Computed values

LDA (SIESTA, on a learned potential's structure, single-ζ) gives a Σ5(210) grain boundary in Cu with O in hole 1, in a 2-fold cell a specific resistance of 0.6336 fΩ m².
LDA (CP2K, unrelaxed, basis: double-ζ polarised) predicts that the Ru (11-23) grain boundary (structure 2) has a specific resistance of 0.7184 fΩ m².
r2SCAN (our DFT code, on a learned potential's structure) predicts that the S-substituted (10-13) grain boundary of Ru (small-volume site) has a specific resistance of 0.5332 fΩ m².
LDA (SIESTA, unrelaxed, minimal basis) gives a (10-12) GB in Ru with O inserted in interstice 1 a specific resistance of 0.5492 fΩ m².
r2SCAN (CP2K, on a learned potential's structure) gives Cu Σ11(113) with C_i at GB site 1, C_Cu at the loose site and a vacancy V_Cu at the tight site (cell ×4) a specific resistance of 0.551 fΩ m².
LDA (SIESTA, on a learned potential's structure, single-ζ) gives the Σ3 twist (110) molybdenum grain boundary with an impurity C atom occupying interstice 1 a specific resistance of 1.260 fΩ m².
LDA (SIESTA, on a learned potential's structure, basis: double-ζ polarised, transmission mesh ang: 150) gives a Σ11(113) grain boundary in Cu with S for its roomy atom, in a 4-fold cell a specific resistance of 0.3877 fΩ m².
r2SCAN (our DFT code, on a learned potential's structure) gives the Σ5(310) symmetric tilt grain boundary in Mo with S on the large-volume substitutional site a specific resistance of 1.216 fΩ m².
r2SCAN (CP2K, on a learned potential's structure) gives a (10-13) grain boundary in Ru with S in hole 1 and C for its roomy atom a specific resistance of 0.6835 fΩ m².
LDA (CP2K, on a learned potential's structure) predicts that a Σ17(410) Cu GB (variant 2) with one Cu vacancy at the site of large atomic volume has a specific resistance of 0.1251 fΩ m².
LDA (CP2K, unrelaxed, minimal basis) gives a Σ3 (112) twin boundary in molybdenum a specific resistance of 0.3773 fΩ m².
LDA (CP2K, unrelaxed, minimal basis) gives the O-doped W Σ3(111) grain boundary (interstitial site 1) a specific resistance of 0.588 fΩ m².